Calculated properties

Calculations on thermal ALD of TiSi2 on Si-terminated C49-TiSi2(021) (axes a < c < b) from TiF4, then SiH3Cl (doses: 10 Pa for 2 s then 100 Pa for 10 s, with 5 s purges) with a mean-field microkinetic model on r²SCAN+rVV10//rev-vdW-DF2 (worse than guessing on published processes) (remark: this model missed its lab check; some by-products' volatility is assumed; saturation is unsure, as dense layers rebuild the surface; self-limited growth; the amount may depend on the film's assumed reach; the outcome rests on a by-product's vapour pressure, which is very unsure) yield a net Si growth per cycle (400 °C) of 14 atoms/nm² and a net Ti growth per cycle (400 °C) of 6.8 atoms/nm².